Crystal & Space group & Case & Theory & Density of states within about 0.4 eV of the Fermi level [states/eV per atom] & Interaction energy of the pair (negative for attraction) [eV] \\
\hline
orthorhombic Ni11AsSi4 & Ama2 & large pair separation & r2SCAN meta-GGA & 0.657 & 0.312 \\